Simulation summary

When the initial uptake of tricarbonyl(trimethylenemethane)ruthenium after the inhibitor N,N-dimethylaniline (100 Pa; a layer with a one-molecule gap in each cell wherever it stays) on bare (100) face of TiN vs. amorphous SiO2 with 4.1 OH per nm² (precursor at 10 Pa) is calculated with transition-state theory on r2SCAN+rVV10 (no better than guessing on published processes) (remark: this method missed its lab check on sticking probabilities; first steps on ideal surfaces, not a film's selectivity; one patch of a glass that a learned potential made; the reference surface relaxed to a lower form; the slab has a lower form; this approach missed its lab check on selectivity), the log10 of the uptake rate on TiN(100) over that on SiO2 (150 °C) is 7.2.